With r2SCAN+rVV10, we obtain for the reaction O-H* + O-W(NtBu)2(NMe2)* → (O)2W(NtBu)2* + HNMe2 (later ligand exchange; following O-H* + W(NtBu)2(NMe2)2 → O-W(NtBu)2(NMe2)* + HNMe2; the grafted W is bonded to one O and two OH of the surface) on hydroxylated α-Al2O3(0001), with 15.3 bridging OH per nm² (cell area 1.37 nm²) (remark: this method missed its lab check on barriers) an activation barrier of 0.09 eV and a reverse barrier (from the adsorbed products) of 0.11 eV.
Calculations on a Zr-for-Al substitution (Zr_Al) in zinc-blende AlSb (q = +1) with r2SCAN meta-GGA yield a displacement of Zr from the lattice site of 0.00 Å.
With DD-r2SCAN, we obtain for the Ca-vacancy pair (Ca_Hf–Vac_O) in monoclinic HfO2 (space group P21/c) (lowest-energy structure taken separately for each charge) (remark: the supercell may bias an open shell's anisotropy; not checked against measurements) a lowest principal value of the elastic dipole (positive if it expands the crystal) (charge -1, Fermi level at the valence band top) of 4.5 eV, a middle principal value of the elastic dipole (positive if it expands the crystal) (charge -1, Fermi level at the valence band top) of 6.6 eV and a highest principal value of the elastic dipole (positive if it expands the crystal) (charge -1, Fermi level at the valence band top) of 11.8 eV.
With LC-ωPBE-D3(BJ)/SMD//B3LYP-D4, we obtain for Ti-N bond breaking by aqueous HCl etchant on surface-oxidized Ti nitride (surface cluster model TiF3-NH2) (via initial addition of the incoming ligand to the metal, 1 M etchant as a preformed complex, 3 added explicit waters) (remark: this method missed its lab check; includes the metal's uptake of water; the metal may hold too few waters) a Gibbs energy of the reactant complex relative to the separated reactants (25 °C) of -107.5 kJ/mol, a Gibbs energy of the first transition state relative to the separated reactants (Ti-Cl forms and H transfer, 25 °C) of -56.0 kJ/mol, a Gibbs energy of the intermediate relative to the separated reactants (with the bond whole and a new group other than water on the metal, 25 °C) of -107.2 kJ/mol, a Gibbs energy of the second transition state relative to the separated reactants (Ti-N breaks, 25 °C) of -42.1 kJ/mol and a Gibbs energy of the product complex relative to the separated reactants (25 °C) of -127.1 kJ/mol.
With ωB97M-V/SMD//B3LYP-D4, we obtain for the aqueous cleavage of the Si-O bond of SiH2(SiH3)-OH (a cluster model of silicon) by water (helped by H3PO4) (3 further explicit waters, etchant at 1 mol/L, associative path) (remark: this method missed its lab check) a gas-phase electronic part of the Gibbs energy barrier at 25 °C of 13.3 kJ/mol, a continuum solvation part of the Gibbs energy barrier at 25 °C of -1.8 kJ/mol, a zero-point part of the Gibbs energy barrier at 25 °C of 0.4 kJ/mol, a thermal enthalpy part of the Gibbs energy barrier at 25 °C of 0.5 kJ/mol and an entropic (-TΔS) part of the Gibbs energy barrier at 25 °C of 50.0 kJ/mol.
With HSE06-D3(BJ)//r2SCAN+rVV10, we obtain for the reaction O-AlMe(OiPr)* + N2H4 → O-Al(OiPr)(NHNH2)* + CH4 (co-reactant's ligand exchange; following O-H* + AlMe2(OiPr) → O-AlMe(OiPr)* + CH4; the grafted Al is bonded to one O and one OH of the surface) on α-cristobalite SiO2(101) with a single-silanol surface concentration of 4.9 × 10¹⁴ cm⁻² (cell area 1.63 nm²) (remark: not checked against measurements) a reaction energy (from the separated reactants to the separated products) of -0.61 eV, a reaction energy (from the separated reactants to the separated products, at the best site found) of -1.08 eV, a reaction energy (from the separated reactants to the adsorbed products, before desorption) of -0.79 eV and a desorption energy of the gaseous product of 0.18 eV.
Calculations on an In atom (bonded to 6 O at 2.15 to 2.34 Å) in indium gallium oxide (amorphous, 1 In per 1 Ga) (quenched structure 6, no defects) with r2SCAN with semicore states (remark: such values missed their lab check, which had only other elements; a learned potential made the glass; the sign means little, as η is near 1) yield a quadrupole coupling C_Q of ¹¹⁵In of -166 MHz.
With HSE06 hybrid DFT, we obtain for an As-for-Ga substitution (As_Ga) in β-Ga2O3 (space group C2/m) (charge +1, spin 1/2, on the Ga site with 4 O at a mean 1.84 Å, about Cs symmetry, nucleus: O with 1 As at 1.80 Å and 2 Ga at 1.96 Å, 1.8 Å from the atom with the most spin) (remark: this charge is never the stable one; the sign means little, as η is near 1) a quadrupole coupling eQVzz/h of ¹⁷O of 6.16 MHz and a field-gradient asymmetry η of 0.95.
Calculations on an O vacancy near the interface of orthorhombic HfO2(100) on amorphous SiO2 (0.3 Å into the orthorhombic HfO2 from interface 2, at a site bonded to 2 Hf + 1 Si, Fermi level at the VBM of orthorhombic HfO2, against O2 molecules) with HISS (remark: one site in one model; not checked against measurements) yield a formation energy (charge 0) of 6.03 eV, a formation energy (charge -1) of 11.95 eV and a formation energy (charge -2) of 18.28 eV.
Calculations on polar orthorhombic (Pca21) ZrO2 with N on 3.12% of the anion sites and Cl on 3.12% of the anion sites (stress-free, Zr32O60N2Cl2 cell) with HSE06 hybrid DFT (remark: not checked against measurements) yield a theoretical band gap (counting any defect levels) of 4.95 eV.
Calculations on N on C's site next to interstitial N in 4H-SiC (space group P63mc) (on the quasi-cubic site of C, net spin 1 μB at charge +1 and 0 μB at charge 0, in a metastable form at charge 0) with r2SCAN meta-GGA (remark: it has rearranged away from the named sites; such values missed their lab check) yield a relaxation energy (charge +1, from the geometry of charge 0) of 1.09 eV, a Huang Rhys factor (charge +1, from the geometry of charge 0) of 22, an effective phonon energy (charge +1, along the +1/0 configuration coordinate) of 48 meV, a relaxation energy (charge 0, from the geometry of charge +1) of 0.93 eV, a Huang Rhys factor (charge 0, from the geometry of charge +1) of 16 and an effective phonon energy (charge 0, along the +1/0 configuration coordinate) of 56 meV.
With r2SCAN-D4//ωB97X-D3(BJ), we obtain for the gas-phase dissociative ionization e⁻ + Nb(O)HEt2 → NbHEt2 + O⁺ + 2 e⁻ (remark: not checked against measurements) a thermochemical threshold energy at 0 K of 21.48 eV.
Calculations on a Mn-for-Si substitution (Mn_Si) in sinoite (Si2N2O) (charge -2, spin 5/2, about C1 symmetry, nucleus: Si with 3 N at 1.64 to 1.75 Å and 1 O at 1.65 Å, 3.01 Å from the atom with the most spin, mean of 2 alike) with r2SCAN on HSE06 geometries yield a net spin on the atom (in its Voronoi cell) of 0.015 electrons.
With harmonic transition-state theory on r2SCAN+rVV10//rev-vdW-DF2, we obtain for the reaction Al(CH3CH(CH2)CH3)2(acac)* → Al(CH3CH(CH2)CH3)(acac)* + CH3CH(CH2)CH3* on Al/Ru-terminated RuAl(110) (acac: acetylacetonate) (remark: the same calculation in rev-vdW-DF2 missed its lab check on barriers; the slab's lower magnetic state isn't used) a log10 of the forward rate constant in s⁻¹ (200 °C) of 4.6, a log10 of the forward rate constant in s⁻¹ (300 °C) of 6.0, a log10 of the forward rate constant in s⁻¹ (400 °C) of 7.0, a log10 of the backward rate constant in s⁻¹ (300 °C, per site at unit coverages) of -1.1 and a log10 of the reaction probability per collision from the gas (300 °C) of 0.0.
Calculations on 2L In2S3 (α-In2Se3 type, fourfold sides outward, AbBcA BaCcB) (+4% in-plane biaxial strain, sites labeled bottom to top, uppercase for anions and lowercase for cations) with rev-vdW-DF2 with spin-orbit coupling (remark: not checked against measurements) yield a theoretical band gap of 0.40 eV.
Calculations on Ga-site Cu near the a-SiO2/a-InGaZnO4 interface (2.8 Å deep in a-InGaZnO4, measured from interface 1) with HSE06 hybrid DFT (remark: one site in one model; one charge is only metastable; the glass itself may hold the carrier; includes a wider rearrangement of the stack) yield a transition level above valence band of amorphous InGaZnO4 (-1/-2) of 2.97 eV.